First-principles data

Calculations on SrCaCl4 (P4/nmm) (2 + 2 superlattice) with PBEsol yield a relative permittivity εr (electronic contribution, averaged over directions) of 3.118, an orientationally averaged refractive index in the long-wavelength limit of 1.766 and a birefringence (ne − no) of 0.002.
Calculations on Zr2HfO6 (#8) with r²SCAN+D3(BJ) yield a formation enthalpy of -3.7 eV per atom.
Calculations on AlSiTe3 (#12) with r²SCAN+SOC yield an effective mass of electrons of 0.45 mₑ.
Calculations on IrNaCs2Cl6 (#225) (under uniaxial strain of -0.8% in the [110] direction) with r²SCANh yield a theoretical smallest direct gap of 2.820 eV.
Calculations on Zn2LiNaK2S4 (#21) with r2SCAN yield a volume of 22 Å³/atom.
Calculations on GePbC3 (#166) with rev-vdW-DF2 yield a volume of 14 Å³/atom.
With HSE06+BSE, we obtain for YLiSSe (#160) a binding energy of the lowest Q = 0 exciton of 0.437 eV, an E_opt (first bright exciton) of 3.296 eV and a n_BSE(589 nm) of 2.765.
With PBEsol, we obtain for Mg2ZnO3 (I4/mmm) (at 16 GPa) (remark: without LO-TO splitting) a highest-frequency Γ mode without LO–TO splitting of 602 cm⁻¹.
Calculations on LaCuN (P4/nmm) with optPBE-vdW yield a lowest zone-centre optic mode frequency (negative when imaginary) of 40.58 cm⁻¹.
With LDA, we obtain for ordered Sn0.875Ge0.125 (#121) a volume of 25 Å³/atom.
With PBEsol, we obtain for Sc2CuAgSe4 (#121) a formation enthalpy of -0.9 eV per atom.
With N12, we obtain for NbIrCo2 (P4/mmm) (-0.8% biaxial strain in the (110) plane) a volume of 13 Å³/atom.